Computed values

GeH4 (No. 217)
functional: PET-OMAD-S+D3(BJ) (machine-learned potential)
energy of formation: 0.11 eV/atom

TaPtS4 (tantalum platinum sulfide) (No. 10)
functional: HSE06+D3(BJ)
energy of formation: -0.74 eV/atom

Hf3N8Si3 (No. 146), (0001)-plane biaxial strain: +4.5%
functional: GGA-PBEsol
strain normal to the (0001) plane: -2.415 %

AsAu3BaPb4Sr (No. 25)
functional: r2SCAN+SOC
density of states within about 0.2 eV of the Fermi level: 0.440 states/eV per atom